Calculated properties

Mg2Ag8Sn (C2/m), 119Sn Mössbauer spectrum | r²SCAN | Sn Mössbauer isomer shift with respect to CaSnO3 or SnO2 2.08 mm/s | quadrupole splitting ΔEQ of Sn 0.14 mm/s